Calculations on an anatase cell of 16 TiO2 units with 3 V and 1 Li occupying Ti positions (most stable arrangement identified, P1 cell fully relaxed at 0 GPa) with r2SCAN+rVV10 (remark: not checked against measurements) yield an average length of the bonds to titanium of 1.941 angstrom, a shortest Ti–X bond (X = any bonded atom) of 1.805 angstrom, an ECN of Ti of 5.8, a maximum deviation of titanium from its ideal crystallographic position of 0.14 angstrom, an average length of the bonds to vanadium of 1.785 angstrom and a shortest V–X bond (X = any bonded atom) of 1.621 angstrom.
Calculations on anatase-phase TiO2 with antimony substituting for 4 of the titanium atoms and 1 titanium vacancy in 16 formula units (most stable arrangement identified, P1 cell fully relaxed at 0 GPa) with r2SCAN+rVV10 (remark: not checked against measurements) yield an average length of the bonds to titanium of 1.940 angstrom, an ECN of Ti of 5.7, an average length of the bonds to antimony of 1.971 angstrom and an ECN of Sb of 5.9.